Computed values

Ti3Cu5 in #69
functional: r2SCAN
orbital-resolved DOS at E_F for Ti 3d (eV⁻¹ per Ti atom): 1.29
orbital-resolved DOS at E_F for Cu 3d (eV⁻¹ per Cu atom): 0.14

Zr4AlC3 in #194
functional: r2SCAN
orbital-resolved DOS at E_F for Zr 4d (eV⁻¹ per Zr atom): 0.28
orbital-resolved DOS at E_F for Al 3p (eV⁻¹ per Al atom): 0.17
orbital-resolved DOS at E_F for C 2p (eV⁻¹ per C atom): 0.034

RhHg2 in #123
functional: r2SCAN
orbital-resolved DOS at E_F for Rh 4d (eV⁻¹ per Rh atom): 0.53
orbital-resolved DOS at E_F for Hg 5d (eV⁻¹ per Hg atom): 0.022

LaAuSn in #186
functional: r2SCAN
orbital-resolved DOS at E_F for La 5d (eV⁻¹ per La atom): 0.21
orbital-resolved DOS at E_F for La 4f (eV⁻¹ per La atom): 0.021
orbital-resolved DOS at E_F for Au 5d (eV⁻¹ per Au atom): 0.016
orbital-resolved DOS at E_F for Sn 5s (eV⁻¹ per Sn atom): 0.003
orbital-resolved DOS at E_F for Sn 5p (eV⁻¹ per Sn atom): 0.049

Sr3Mg11 in #71
functional: r2SCAN
orbital-resolved DOS at E_F for Sr 4d (eV⁻¹ per Sr atom): 1.02

Mg14ZrMn in #38
functional: r2SCAN
orbital-resolved DOS at E_F for Zr 4d (eV⁻¹ per Zr atom): 1.37
orbital-resolved DOS at E_F for Mn 3d (eV⁻¹ per Mn atom): 0.47

TiAgAuIn in #119
functional: r2SCAN
orbital-resolved DOS at E_F for Ti 3d (eV⁻¹ per Ti atom): 1.15
orbital-resolved DOS at E_F for Ag 4d (eV⁻¹ per Ag atom): 0.037
orbital-resolved DOS at E_F for Au 5d (eV⁻¹ per Au atom): 0.11
orbital-resolved DOS at E_F for In 5s (eV⁻¹ per In atom): 0.014
orbital-resolved DOS at E_F for In 5p (eV⁻¹ per In atom): 0.21

Pr2Ni2In in #127
functional: r2SCAN
orbital-resolved DOS at E_F for Pr 5d (eV⁻¹ per Pr atom): 0.64
orbital-resolved DOS at E_F for Ni 3d (eV⁻¹ per Ni atom): 0.45
orbital-resolved DOS at E_F for In 5s (eV⁻¹ per In atom): 0.045
orbital-resolved DOS at E_F for In 5p (eV⁻¹ per In atom): 0.62

Y3In in #194
functional: r2SCAN
orbital-resolved DOS at E_F for Y 4d (eV⁻¹ per Y atom): 0.86
orbital-resolved DOS at E_F for In 5s (eV⁻¹ per In atom): 0.016
orbital-resolved DOS at E_F for In 5p (eV⁻¹ per In atom): 0.20

La2Pd4ZnAl3 in #115
functional: r2SCAN
orbital-resolved DOS at E_F for La 5d (eV⁻¹ per La atom): 1.16
orbital-resolved DOS at E_F for La 4f (eV⁻¹ per La atom): 0.10
orbital-resolved DOS at E_F for Pd 4d (eV⁻¹ per Pd atom): 0.22
orbital-resolved DOS at E_F for Zn 3d (eV⁻¹ per Zn atom): 0.012
orbital-resolved DOS at E_F for Al 3p (eV⁻¹ per Al atom): 0.84

SrFeSn3 in #107
functional: r2SCAN
orbital-resolved DOS at E_F for Sr 4d (eV⁻¹ per Sr atom): 0.34
orbital-resolved DOS at E_F for Fe 3d (eV⁻¹ per Fe atom): 1.02
orbital-resolved DOS at E_F for Sn 5s (eV⁻¹ per Sn atom): 0.060
orbital-resolved DOS at E_F for Sn 5p (eV⁻¹ per Sn atom): 0.39

TaRh5Al4 in #123
functional: r2SCAN
orbital-resolved DOS at E_F for Ta 5d (eV⁻¹ per Ta atom): 0.80
orbital-resolved DOS at E_F for Rh 4d (eV⁻¹ per Rh atom): 0.25
orbital-resolved DOS at E_F for Al 3p (eV⁻¹ per Al atom): 0.084

Ti11Ir4Ga9 in #65
functional: r2SCAN
orbital-resolved DOS at E_F for Ti 3d (eV⁻¹ per Ti atom): 0.59
orbital-resolved DOS at E_F for Ir 5d (eV⁻¹ per Ir atom): 0.17
orbital-resolved DOS at E_F for Ga 4s (eV⁻¹ per Ga atom): 0.012
orbital-resolved DOS at E_F for Ga 4p (eV⁻¹ per Ga atom): 0.13

Ta6Co16Si7 in Fm-3m
functional: r2SCAN
orbital-resolved DOS at E_F for Ta 5d (eV⁻¹ per Ta atom): 0.70
orbital-resolved DOS at E_F for Co 3d (eV⁻¹ per Co atom): 0.79
orbital-resolved DOS at E_F for Si 3p (eV⁻¹ per Si atom): 0.21

CaLa2MgN in #123
functional: r2SCAN+rVV10
orbital-resolved DOS at E_F for Ca 3d (eV⁻¹ per Ca atom): 0.50
orbital-resolved DOS at E_F for La 5d (eV⁻¹ per La atom): 1.32
orbital-resolved DOS at E_F for La 4f (eV⁻¹ per La atom): 0.079
orbital-resolved DOS at E_F for N 2p (eV⁻¹ per N atom): 0.050

Sc4O5 in #87
functional: r2SCAN
orbital-resolved DOS at E_F for Sc 3d (eV⁻¹ per Sc atom): 0.66
orbital-resolved DOS at E_F for O 2p (eV⁻¹ per O atom): 0.047

LaZn10Al2 in #69
functional: r2SCAN
orbital-resolved DOS at E_F for La 5d (eV⁻¹ per La atom): 0.60
orbital-resolved DOS at E_F for La 4f (eV⁻¹ per La atom): 0.13
orbital-resolved DOS at E_F for Zn 3d (eV⁻¹ per Zn atom): 0.008
orbital-resolved DOS at E_F for Al 3p (eV⁻¹ per Al atom): 0.24

La2Pd5Sn in #107
functional: r2SCAN
orbital-resolved DOS at E_F for La 5d (eV⁻¹ per La atom): 0.086
orbital-resolved DOS at E_F for La 4f (eV⁻¹ per La atom): 0.019
orbital-resolved DOS at E_F for Pd 4d (eV⁻¹ per Pd atom): 0.044
orbital-resolved DOS at E_F for Sn 5s (eV⁻¹ per Sn atom): 0.032
orbital-resolved DOS at E_F for Sn 5p (eV⁻¹ per Sn atom): 0.29

Y2Mg2Zn15 in #166
functional: r2SCAN
orbital-resolved DOS at E_F for Y 4d (eV⁻¹ per Y atom): 0.75
orbital-resolved DOS at E_F for Zn 3d (eV⁻¹ per Zn atom): 0.006

SrY3Se4 in #65
functional: r2SCAN+rVV10
orbital-resolved DOS at E_F for Sr 4d (eV⁻¹ per Sr atom): 0.31
orbital-resolved DOS at E_F for Y 4d (eV⁻¹ per Y atom): 0.88
orbital-resolved DOS at E_F for Se 4p (eV⁻¹ per Se atom): 0.068

Ca2MnIr2 in C2/c
functional: r2SCAN
orbital-resolved DOS at E_F for Ca 3d (eV⁻¹ per Ca atom): 0.22
orbital-resolved DOS at E_F for Mn 3d (eV⁻¹ per Mn atom): 0.40
orbital-resolved DOS at E_F for Ir 5d (eV⁻¹ per Ir atom): 1.02

LaPd5Sn2 in #71
functional: r2SCAN
orbital-resolved DOS at E_F for La 5d (eV⁻¹ per La atom): 0.38
orbital-resolved DOS at E_F for La 4f (eV⁻¹ per La atom): 0.044
orbital-resolved DOS at E_F for Pd 4d (eV⁻¹ per Pd atom): 0.30
orbital-resolved DOS at E_F for Sn 5s (eV⁻¹ per Sn atom): 0.071
orbital-resolved DOS at E_F for Sn 5p (eV⁻¹ per Sn atom): 0.67

Pd3Ag4 in #12
functional: r2SCAN
orbital-resolved DOS at E_F for Pd 4d (eV⁻¹ per Pd atom): 0.61
orbital-resolved DOS at E_F for Ag 4d (eV⁻¹ per Ag atom): 0.051

Sc2Mg3Co2 in #65
functional: r2SCAN
orbital-resolved DOS at E_F for Sc 3d (eV⁻¹ per Sc atom): 0.51
orbital-resolved DOS at E_F for Co 3d (eV⁻¹ per Co atom): 0.32

Ti2W3As4 in #8
functional: r2SCAN
orbital-resolved DOS at E_F for Ti 3d (eV⁻¹ per Ti atom): 0.52
orbital-resolved DOS at E_F for W 5d (eV⁻¹ per W atom): 0.41
orbital-resolved DOS at E_F for As 4s (eV⁻¹ per As atom): 0.008
orbital-resolved DOS at E_F for As 4p (eV⁻¹ per As atom): 0.095

Sr2CaCu3O6 in #123
functional: r2SCAN+U
orbital-resolved DOS at E_F for Sr 4d (eV⁻¹ per Sr atom): 0.032
orbital-resolved DOS at E_F for Ca 3d (eV⁻¹ per Ca atom): 0.003
orbital-resolved DOS at E_F for Cu 3d (eV⁻¹ per Cu atom): 0.35
orbital-resolved DOS at E_F for O 2p (eV⁻¹ per O atom): 0.29

Pd2PtAg5 in #55
functional: r2SCAN
orbital-resolved DOS at E_F for Pd 4d (eV⁻¹ per Pd atom): 0.36
orbital-resolved DOS at E_F for Pt 5d (eV⁻¹ per Pt atom): 0.62
orbital-resolved DOS at E_F for Ag 4d (eV⁻¹ per Ag atom): 0.054

Chevrel phase HoMo6Se8
functional: r2SCAN
orbital-resolved DOS at E_F for Ho 5d (eV⁻¹ per Ho atom): 0.20
orbital-resolved DOS at E_F for Mo 4d (eV⁻¹ per Mo atom): 0.82
orbital-resolved DOS at E_F for Se 4p (eV⁻¹ per Se atom): 0.26

Pd2CuSb in #225
functional: r2SCAN
orbital-resolved DOS at E_F for Pd 4d (eV⁻¹ per Pd atom): 0.35
orbital-resolved DOS at E_F for Cu 3d (eV⁻¹ per Cu atom): 0.15
orbital-resolved DOS at E_F for Sb 5s (eV⁻¹ per Sb atom): 0.31
orbital-resolved DOS at E_F for Sb 5p (eV⁻¹ per Sb atom): 0.51

MnCo3Ga2 in #65
functional: r2SCAN
orbital-resolved DOS at E_F for Mn 3d (eV⁻¹ per Mn atom): 0.46
orbital-resolved DOS at E_F for Co 3d (eV⁻¹ per Co atom): 0.50
orbital-resolved DOS at E_F for Ga 4s (eV⁻¹ per Ga atom): 0.024
orbital-resolved DOS at E_F for Ga 4p (eV⁻¹ per Ga atom): 0.17

Nb2VZn in #123
functional: r2SCAN
orbital-resolved DOS at E_F for Nb 4d (eV⁻¹ per Nb atom): 0.89
orbital-resolved DOS at E_F for V 3d (eV⁻¹ per V atom): 0.96
orbital-resolved DOS at E_F for Zn 3d (eV⁻¹ per Zn atom): 0.019

WC-type tantalum nitride
functional: r2SCAN
orbital-resolved DOS at E_F for Ta 5d (eV⁻¹ per Ta atom): 0.051
orbital-resolved DOS at E_F for N 2p (eV⁻¹ per N atom): 0.002